DFT results

Within r2SCANh, La8Ta7PO32 (P1) is found to have an enthalpy of formation of -3.44 eV atom⁻¹. Within r2SCAN+rVV10, the (100) surface of Cs4Zn3As2S2 (C2/m) is found to have an EA (semi-local DFT) of -0.03 eV and a depth of the valence band maximum below the vacuum level in semilocal DFT of 1.79 eV. BaThO3 (Pnma) was studied in r2SCAN+rVV10, where its shear modulus G equals 52 GPa and its elastic modulus equals 137 GPa. Within HSE, (H3O)8NiSn3Cl24·32H2O (P-1) is found to have a calculated smallest direct gap of 1.62 eV and a calculated band-gap energy (incl. SOC) of 1.60 eV. TiWC2 (R3m) was studied in GGA-PBEsol, where its shear modulus G equals 233 GPa and its elastic modulus equals 567 GPa. Within HSE06, as a correction to r2SCAN+rVV10, the (10-14) surface plane of rhombohedral C60 polymer (C) is found to have an ionization energy of the lowest-energy surface (HSE06) of 5.50 eV and an electron affinity χ calculated with HSE06 of 4.18 eV. Measurements on C (graphene) find an electron affinity of 4.71 eV (bilayer graphene, nominal value). Measurements on C60 (fullerite, Fm-3m) find an ionisation energy of 6.2 eV (UPS). Zn8Ga4TaSb3N16 (P1) was studied in HSEsol, where its net magnetization equals 0.00 μB per atom. Within HSE, Cu2CdGeSe2S2 (C2) is found to have a calculated smallest direct gap of 1.24 eV. Within r²SCAN, Ti3NbIn2N2 (P3m1) is found to have a mean atomic volume of 14.6 Å3/atom. Within r²SCAN, the BaNi2P4(100) surface (Fddd) (spin-restricted) is found to have a surface energy σ of 0.74 J m-2. Hf3Pt3In2Sb (Imm2) was studied in r²SCAN, where its bulk modulus B_0 equals 145 GPa. Lu2I2Cl (C2/m) was studied in optB86b-vdW, where its D_calc equals 6.55 g cm⁻³ and its ΔE vs. competing phases equals 72 meV per atom. Within r2SCAN+rVV10, Rb2Nb40Sb11Se4I2 (Imm2) is found to have a D_calc of 7.77 g cm⁻³, a ΔE vs. competing phases of 54 meV per atom, an E_coh of 5.85 eV atom⁻¹ and a total density of states (TDOS) at E_F of 0.39 per eV per atom. YW2MoO8 (P2/c) was studied in r2SCAN+U, where its mean atomic volume equals 12.3 Å3/atom. chalcopyrite BeSiAs2 was studied in r2SCAN+rVV10, where its net magnetization equals 0.00 μB per atom. Within r²SCAN, the (100) surface of Pd3B (Cmcm) is found to have a work function φ of 4.88 eV.